Within r2SCAN, LaMgCoGe2 (I-4m2) is found to have a largest on-site spin moment (sphere-integrated) of 1.69 μB. Within r2SCAN+U, TlPuVCl6 (P-31c) is found to have a largest on-site spin moment (sphere-integrated) of 4.72 μB. CrF5 (P21) was studied in r2SCAN+U+rVV10, where its largest on-site spin moment (sphere-integrated) equals 0.83 μB and its energy difference E_non-AM − E_AM between the most stable non-altermagnetic and altermagnetic orders equals -0.9 meV per magnetic atom. ilmenite-type MnSnO3 (R-3) was studied in r2SCAN+U, where its largest on-site spin moment (sphere-integrated) equals 4.21 μB.